Calculated properties

1. silver mercury indium telluride Ag₃Hg₂In₃Te₈ (P4̄): r2SCAN+rVV10 total magnetic moment per atom 0.0 μB/atom
2. Co₂AsO₆ (C2/m): r2SCAN+U total magnetic moment per atom 0.0 μB/atom
3. MnCl (R-3m): r2SCAN total magnetic moment per atom 0.0 μB/atom
4. K2CrReO6 (P63mc): r2SCAN+U total magnetic moment per atom 0.0 μB/atom
5. LiInSiTe₄ (I4̄): r2SCAN+rVV10 total magnetic moment per atom 0.0 μB/atom
6. cobalt diphosphide (CoP₂) (P2₁/c): PBE total magnetic moment per atom 0.0 μB/atom
7. La₂GeI₂ (P3̄m1): PBE total magnetic moment per atom 0.0 μB/atom
8. NaGeReO₆ (P312): r2SCAN total magnetic moment per atom 0.0 μB/atom
9. CrICl (C2/c): r2SCAN+U total magnetic moment per atom 0.0 μB/atom
10. KBBF (KBe₂(BO₃)F₂) (R32): r2SCAN total magnetic moment per atom 0.0 μB/atom
11. behierite (tantalum borate): r2SCAN+rVV10 total magnetic moment per atom 0.0 μB/atom
12. calcium magnesium tin nitride Ca₂MgSnN (P4/mmm): r2SCAN+rVV10 total magnetic moment per atom 0.0 μB/atom
13. zirconium nickel sulfide Zr₃Ni₂S₂ (R3̄m): r2SCAN total magnetic moment per atom 0.0 μB/atom
14. Cr-Ru compound CrRu (Pm3̄m): r2SCAN total magnetic moment per atom 0.0 μB/atom
15. lithium aluminum telluride (LiAlTe₂) (Pna2₁): r2SCAN total magnetic moment per atom 0.0 μB/atom
16. La₂O₂Cl (P4/nmm): r2SCAN+rVV10 total magnetic moment per atom 0.0 μB/atom